Computed values

B-Ta2O5 in C2/c, interstitial Ar by r²SCAN (remark: the guest may have taken a host atom's site) => distance between Ar and its nearest neighbor O in the +3 charge state 2.52 Å
m-zirconium oxide, argon at an interstitial site ($\mathrm{Ar_{i}}$) by DD-RSH-CAM => distance between Ar and its nearest neighbor O in the +2 charge state 2.49 Å, distance between Ar and its nearest neighbor O in the 0 charge state 2.36 Å, distance between Ar and its nearest neighbor O in the -1 charge state 2.39 Å
α-stannous oxide, argon at an interstitial site ($\mathrm{Ar_{i}}$) by DD-RSH-CAM => distance between Ar and its nearest neighbor O in the 0 charge state 2.71 Å
zirconium orthosilicate in I4$_{1}$/amd, argon at an interstitial site ($\mathrm{Ar_{i}}$) by r²SCAN (remark: this charge state isn't settled) => distance between Ar and its nearest neighbor O in the -1 charge state 2.36 Å, distance between Ar and its nearest neighbor O in the -2 charge state 2.37 Å